Calculated properties

Q: What does HSE12s give for the neutral In vacancy (site 3 of 6) in In6GaTe4Se3 in Cm (supercell of 42 atoms)?
A: The density of states within about 0.4 eV of the Fermi energy is 0.313 states/eV per atom.

Q: What does PBEsol give for the (001) surface of ScPdGa in Pnma (11.2 Å film)?
A: The E_vac − EF is 4.54 eV.